Task: estimate the ωB97X-D3(BJ) result for gaseous IrO2H2 (name: dihydridodioxoiridium).
Answer: Hirshfeld charge on the Ir atom 0.50 e, Hirshfeld charge on each O atom -0.28 e, Hirshfeld charge on each H atom 0.02 e, Hirshfeld spin population on the Ir atom 0.40, Hirshfeld spin population on each O atom 0.32 and Hirshfeld spin population on each H atom -0.02

Task: estimate the r2SCAN on r2SCAN+rVV10 geometries result for a Hf atom (in C7H12HfNO; bonded to O, N and 5 C, and to O of the surface) of the adsorbed product of the step O-Hf(C5H5)(NMe2)2* + H2O → O-Hf(C5H5)(NMe2)(OH)* + HNMe2 (earlier: HfCp(NMe2)3 binds at O-H and loses NMe2 as HNMe2) on silanol-terminated SiO₂ (α-cristobalite, (101) face) with 4.9 single ≡Si–OH sites per nm² (surface coverage 0.61 nm⁻²) (remark: the product may have lower forms).
Answer: Bader charge of Hf (ground state) 2.41 e, Bader charge of Hf (with the core hole, counting its charge) 2.44 e and adsorbate's gain of Bader electrons with the core hole (which overstates the charge transfer) 0.20

Task: estimate the r2SCAN-D4//ωB97X-D3(BJ) result for the gas-phase dissociation Ge(OH)(OiPr) → Ge(OH) + OiPr (remark: not checked against measurements).
Answer: bond dissociation energy at 0 K 3.91 eV

Q: What does rev-vdW-DF2 give for the band of the bend of OH bonded to Ta (the highest in wavenumber of 3 such; one mode per cell) on OH-terminated amorphous Ta₂O₅ (4.7 OH nm⁻²) (lateral cell size 1.3 nm²) (remark: such values missed their lab check in r2SCAN+rVV10; one small patch, and a learned potential made the glass)?
A: The harmonic wavenumber is 853 cm-1.

Task: estimate the transition-state theory on r2SCAN+rVV10 result for the reaction O-H* + Ru(EtCp)2 → O-Ru(EtCp)* + EtCpH (Ru(EtCp)2 = bis(ethylcyclopentadienyl)ruthenium) at a full inhibitor layer of bis(dimethylamino)dimethylsilane (bound by SiMe2(NMe2)2 + H* → SiC4H12N* + C2H7N; 2.0 per nm²), less one molecule per cell, on a-TiO₂ with a surface OH coverage of 4.1 per nm² (supercell area 1.46 nm², p_gas = 10 Pa) (remark: not checked against measurements; from a constrained structure, not a true saddle; one patch of a glass that a learned potential made; with estimated vibrations).
Answer: Arrhenius activation energy of the reaction from the adsorbed state (250 °C) 1.23 eV, log10 of the prefactor of the reaction from the adsorbed state in s⁻¹ (250 °C) 12.7, log10 of the rate constant of the reaction from the adsorbed state in s⁻¹ (250 °C) 0.9, log10 of the reverse rate constant in s⁻¹ (250 °C) 11.7 and log10 of the reaction probability per collision (250 °C) -14.7

Q: What does r2SCAN-D4//ωB97X-D3(BJ) give for the reactant complex of the gas-phase reaction CoCp(CO) + SiH(OSiH3)3 → CoH(Si(OSiH3)3)Cp(CO) (triplet; second reactant: a molecular model of a hydride; surface modeled: silica) (remark: not checked against measurements)?
A: The enthalpy at 298 K relative to the separated reactants is -44.3 kJ/mol.

Task: estimate the ωB97M-V//ωB97X-D3(BJ) result for the gas-phase dissociative electron attachment e⁻ + AlH2Me → AlH2 + CH3⁻ (remark: not checked against measurements).
Answer: thermochemical threshold energy at 0 K 3.54 eV

Q: What does r2SCAN-D4//ωB97X-D3(BJ) give for the gas-phase dissociation GaCl2(OSiMe3) → GaCl(OSiMe3) + Cl (remark: not checked against measurements)?
A: The bond dissociation energy at 0 K is 4.19 eV.

Task: estimate the RPBE-D3//r2SCAN+rVV10 result for CH3F adsorbed on amorphous Al2O3 with 7.2 OH per nm² (coverage 0.90 per nm², intact) (remark: not checked against measurements; one small patch, and a learned potential made the glass; the surface is metastable, as it has a lower form).
Answer: adsorption energy (negative if bound) -0.45 eV

Q: What does RPBE+D4 give for Si substituting for Ti at the coincidence interface of C54 TiSi2(001) with two sheets of graphene (one antisite atom per 0.59 nm², matched at 1:4 surface cells, rotated by 0.1°, graphene strained by -2.8% and -3.4%, with a the shortest axis and c the longest) (remark: not checked against measurements; an idealized interface, with no sites tried inside the graphene; the antisite atom relaxes over 1 Å off that site)?
A: The segregation energy from a substitutional site in bulk TiSi2 (negative if bound) (most stable site) is -2.93 eV.

Task: estimate the optB88-vdW//rev-vdW-DF2 result for the surface reaction SiCl₂N(C(CH₃)(NCH₃))(CH₃)(ads) → Me-amd(ads) + SiCl₂(ads) on CoSi(100) (Co/Si termination) (Me-amd: N,N'-dimethylacetamidinate) (remark: the same calculation in rev-vdW-DF2 missed its lab check).
Answer: activation barrier from the adsorbed reactant 0.53 eV

Q: What does r2SCAN-D4//ωB97X-D3(BJ) give for the gas-phase dissociative ionization e⁻ + TaO(NH2)3 → TaO(NH2)2 + NH2⁺ + 2 e⁻ (remark: not checked against measurements)?
A: The thermochemical threshold energy at 0 K is 15.38 eV.

Task: estimate the rev-vdW-DF2 result for a hafnium monosilicide(100) slab (Pnma, No. 62) (outer planes as cut: Si/Si/Hf/Hf at depths of 0.0/0.6/1.5/2.5 Å, axes: 6.9 × 3.8 × 5.2 Å) (remark: not checked against measurements).
Answer: work function 5.07 eV

Q: What does transition-state theory on HSE06-D3(BJ)//r2SCAN+rVV10 with a ωB97M-V cluster correction give for the reaction H(g) + Cl* → HCl(g) (abstraction by a radical) at a surface Ge atom on Cl-covered Ge(001)-2×1 (2.56 nm² slab cell) (remark: r2SCAN+rVV10 missed its lab check on barriers)?
A: The log10 of the rate of crossing the barrier in s⁻¹ (from the gas at 1 Torr, per free site, 300 °C) is 3.7, the log10 of the rate of crossing the barrier in s⁻¹ (from the gas at 1 Torr, per free site, 400 °C) is 4.1 and the log10 of the rate of crossing the barrier in s⁻¹ (from the gas at 1 Torr, per free site, 500 °C) is 4.4.

Task: estimate the r2SCAN with a full core hole result for an O atom (neighbours Zn at 1.90 Å (which has 4 O), In at 2.12 Å (5 O), Zn at 2.17 Å (5 O), In at 2.18 Å (6 O)) in a-InZnO (In:Zn = 1:3) (defect-free, melt-quenched sample 3, broadened by 1 eV, energy scale aligned to the experimental peak of ZnO) (remark: not checked against measurements; a learned potential made the glass).
Answer: peak cross-section of the O K-edge absorption (1st of 3 peaks) 1.03 Mb, peak cross-section of the O K-edge absorption (2nd of 3 peaks) 0.76 Mb and peak cross-section of the O K-edge absorption (3rd of 3 peaks) 0.45 Mb

Task: estimate the optB88-vdW//r2SCAN+rVV10 result for the reaction H2 → H* + H* on bare WC(0001), ending in W (lateral cell area: 0.88 nm²) (remark: not checked against measurements).
Answer: reaction energy (from the separated reactants to the adsorbed products, with the surface annealed) -1.91 eV

Task: estimate the r2SCAN+rVV10//rev-vdW-DF2 result for HCHO adsorbed on the Ru (101̄1) facet (remark: the same calculation in rev-vdW-DF2 missed its lab check on binding energies).
Answer: harmonic free energy of adsorption at 10 Pa (200 °C) -0.96 eV, harmonic free energy of adsorption at 10 Pa (300 °C) -0.69 eV and harmonic free energy of adsorption at 10 Pa (400 °C) -0.43 eV

Q: What does RPBE give for interstitial P in Al3Sc (Pm-3m) (remark: not checked against measurements; a host atom left its site as it relaxed; may not be converged with the cell's size)?
A: The formation energy relative to that of P's most stable site (extreme Al-rich limit, where a native defect costs no energy) is 1.26 eV, the formation energy relative to that of P's most stable site (extreme Sc-rich limit, where a native defect costs no energy) is 1.96 eV and the formation energy relative to that of P's most stable site (chemical potentials midway between their two extremes) is 1.59 eV.

Task: estimate the transition-state theory on rev-vdW-DF2//r2SCAN+rVV10 result for the reaction [C4H10N]H* + Ru(EtCp)2 → [C4H10N]Ru(EtCp)* + EtCpH (Ru(EtCp)2 = bis(ethylcyclopentadienyl)ruthenium) at a full inhibitor layer of butylamine (bound by BuNH2 → C4H11N*; 1.7 per nm²) on amorphous Si₃N₄ with surface densities of 4.3 NH₂ and 4.3 NH per nm² (supercell area 1.16 nm², p_gas = 10 Pa) (remark: not checked against measurements; a spectator ligand has slipped on or left its metal; an unconfirmed saddle; its edge-sharing tetrahedra may be unusually reactive; one patch of a glass that a learned potential made; other bonds change too; the slab has a lower form; with estimated vibrations).
Answer: log10 of the rate constant of the reaction from the adsorbed state in s⁻¹ (250 °C) -18.0

Q: What does r2SCAN+rVV10 give for the reaction MoOF4 → MoOF4* (between the inhibitors) at a full inhibitor layer of butanethiol (bound by BuSH → C4H9S* + ½ H2; 5.6 per nm²), less one molecule per cell, on bare TiN(100) (1.78 nm² cell) (remark: not checked against measurements; the adsorbed precursor is ionized, so this holds only at about one per cell; the reference layer relaxed to a lower form; the top may be a constrained point on the way into the layer)?
A: The activation barrier (from the adsorbed state) is 0.40 eV.

Q: What does rev-vdW-DF2//r2SCAN+rVV10 give for the reaction N(g) → N(surface) on Mo(100) + 2.5 N/nm² (adsorbed on the bare surface) (lateral cell area of 0.79 nm²) (remark: r2SCAN+rVV10 missed its lab check; r2SCAN+rVV10's magnetism here may be an artefact)?
A: The mean reaction energy (from zero up to this coverage) is -7.67 eV.

Task: estimate the B2GP-PLYP-D3(BJ)//ωB97X-D3(BJ) result for the gas-phase dissociative electron attachment e⁻ + InCl2(NHtBu) → InCl2⁻ + NHtBu (remark: not checked against measurements).
Answer: thermochemical threshold energy at 0 K -0.57 eV

Q: What does B2GP-PLYP-D3(BJ)//ωB97X-D3(BJ) give for gaseous HfCl3(OSiMe3) (name: trichloro(trimethylsiloxo)hafnium) (remark: not checked against measurements)?
A: The vertical ionization energy is 10.66 eV, the adiabatic ionization energy is 9.56 eV, the adiabatic electron affinity is 0.63 eV and the anion vertical detachment energy is 2.09 eV.

Task: estimate the DFT (r2SCAN) result for 1L-SnS (SnS-type) (zigzag strain: -2%, armchair axis: fixed, ions relaxed, initial structure: polar) (remark: not checked against measurements).
Answer: 2D stress along the armchair axis (positive if tensile) -0.35 N/m and 2D stress along the zigzag axis (positive if tensile) -0.85 N/m

Q: What does ωB97M-V/SMD//B3LYP-D4 give for the transition state in the aqueous cleavage of the Si-H bond of SiH3-H by water (3 further explicit waters, in pure water, direct path with no adduct; at this point: Si-O forms, Si-H breaks and 4 H transfers)?
A: The Si-H Wiberg bond order (bond to the leaving group) is 0.62, the intrinsic atomic orbital charge on the central Si is 0.74 e, the intrinsic atomic orbital charge on the leaving H is -0.32 e and the Si-O Wiberg bond order (forming bond) is 0.44.

Task: estimate the HSE06 ΔSCF on r2SCAN geometries result for the O-H pair (Oᵢ–Hᵢ) in monoclinic hafnium dioxide (charge +1, on the O site with 3 Hf at 2.04 to 2.14 Å, atom: O with 1 O at 1.50 Å and 3 Hf at 2.20 to 2.21 Å, bonded to the defect's own O) (remark: such values missed their lab check).
Answer: core-level O 1s binding-energy shift (relative to the same site in the perfect crystal) 3.02 eV and core-level O 1s binding-energy shift (relative to the mean over O's sites in the perfect crystal) 2.76 eV

Task: estimate the transition-state theory on rev-vdW-DF2//r2SCAN+rVV10 result for octylphosphonic acid adsorbed on bare Cu(111) surface (supercell area 1.48 nm², p_gas = 10 Pa) (remark: this method missed its lab check on desorption; crowded by its periodic images).
Answer: log10 of the equilibrium fractional coverage by the intact molecule, ignoring reactions (250 °C) -2.4

Q: What does rev-vdW-DF2 give for Al(CH₃CH(CH₂)CH₃)Cl₂(ads) on Al₃Ta(110) with outermost Al layer?
A: The shortest bond from adsorbate Al to surface Ta is 2.81 Å, the shortest bond from adsorbate Al to surface Al is 2.99 Å, the shortest bond from adsorbate Cl to surface Al is 2.35 Å, the Al-C bond length within the adsorbate is 1.99 Å, the C-C bond length within the adsorbate is 1.53 Å and the longest Al-Cl bond length within the adsorbate is 2.40 Å.

Task: estimate the DFT (r2SCAN) result for a Si dangling bond (backed by three Si, a model of the Pb1 centre) near the interface of SiO2 on Si(001) under 1.5% biaxial tension (at a depth of 1.1 Å in the Si from interface 1) (remark: one site in one model; one charge is only metastable; the same calculation in HSE06 failed its lab check).
Answer: transition level above valence band of Si (+1/0) -0.23 eV and transition level above valence band of Si (0/-1) 0.77 eV

Task: estimate the scalar-relativistic r2SCAN result for a pair of neutral Be and Pb atoms in vacuum (pair energy minus the sum of the isolated-atom energies, lowest state found) (remark: not checked against measurements; lacks spin-orbit coupling, which matters here).
Answer: interaction energy (1.4 Å apart) 10.59 eV, interaction energy (1.5 Å apart) 6.811 eV, interaction energy (1.6 Å apart) 4.125 eV, interaction energy (1.8 Å apart) 0.890 eV, interaction energy (2 Å apart) -0.633 eV and interaction energy (2.2 Å apart) -1.236 eV

Task: estimate the DD-r2SCAN result for the H-vacancy pair (Hᵢ–V(O)) in indium gallium zinc oxide (P2/m, No. 10) (no cation disorder, lowest-energy defect geometry at each charge) (remark: not checked against measurements).
Answer: lowest principal value of the elastic dipole (positive if it expands the crystal) (charge +1, Fermi level at the valence band top) -3.7 eV, middle principal value of the elastic dipole (positive if it expands the crystal) (charge +1, Fermi level at the valence band top) -0.9 eV and highest principal value of the elastic dipole (positive if it expands the crystal) (charge +1, Fermi level at the valence band top) 3.4 eV

Q: What does DFT (PBEsol) give for the step (edge ∥ [010]) on the (100) surface (Al termination) of ruthenium monoaluminide (Pm3̄m, No. 221) (unreconstructed, one layer high, from the vicinal (301) surface with terraces 8.9 Å wide, second lowest-energy edge termination in PBEsol at midway chemical potentials, whose least coordinated atom is Al with 8 neighbours, with 0.5 fewer Al atoms per period than the crystal and its terraces would have, mean over the Ru atoms with 13 neighbours within 3.09 Å)?
A: The outward displacement from the bulk site (normal to the vicinal surface) is 0.06 Å, the mean change in its bond lengths from the bulk is -0.4 % and the centre of its occupied d states (relative to the Fermi level) is -2.33 eV.